{"compound": "Pt7PdGe2Si6", "space_group": "Pm", "method": "optB88-vdW", "DOS within ~0.4 eV of E_F [states/eV per atom]": 0.268}
{"compound": "Cu₈Al", "system": "thin (100)-oriented layer, t_film ≈ 8 Å, surface ∥ parent {110}_cubic, outermost Cu → Co", "method": "HSEsol", "remark": "doubtful", "work function Φ [eV]": 4.16}
{"compound": "orthorhombic Ba₆Au₂Al (100)", "space_group": "Fmmm", "system": "5.7 Å thin film", "method": "r2SCAN+SOC", "work function Φ [eV]": 2.34}
{"compound": "MgSc2Pd3", "space_group": "P4/mmm", "method": "hybrid DFT (HSE06)", "DOS within ~0.4 eV of E_F [states/eV per atom]": 0.419}